Computed values

Crystal	System	Functional	Remark	¹⁷O quadrupolar coupling constant C_Q [MHz]
amorphous InGaZnO4	O atom (bonded to 2 In and 1 Ga; 3.48 Å from the defect) at an O vacancy holding one H (charge -1; as H on metal; the missing O was bonded to 3 In and 1 Ga; nearest metals Ga at 1.5 Å, Zn at 1.9 Å, Ga at 2.2 Å, Zn at 3.2 Å and Ga at 3.3 Å)	HSE06 on r2SCAN geometries	such values missed their lab check; a learned potential made the glass; metals trap two of the electrons, and in HSE06 such forms are almost never as stable as charge +1	5.59